Simulation summary

rhombohedral CuNbO₃ (R3̄c) was studied in hybrid DFT (HSE06), where its ε_∞ equals 7.82, its refractive index n equals 2.80, its Δn equals 0.016, its sub-bandgap reflectance equals 0.224 and its electronic polarizability α_e equals 9.13 Å³ per formula unit.
Within r²SCAN+U and HSE06, monoclinic Ni(VO)₂(PO₄)₂ (P2₁/c) is found to have an ε_∞ of 3.63, an ionic contribution to the dielectric constant of 4.99, a refractive index n of 1.91, a Δn of 0.196, a sub-bandgap reflectance of 0.097 and an electronic polarizability α_e of 18.9 Å³ per formula unit.